DFT results

According to DFT-PBEsol, Ta solutes at the coherent Σ3 (112) twin, tilt axis [1-10], in bcc W (areal solute density 1.36 atoms/nm²) (remark: the same calculation in r2SCAN missed its lab check; the solute's site lies off the boundary plane) has a segregation energy at the most stable site, relative to the most stable site in bulk W (negative = bound) of 0.04 eV.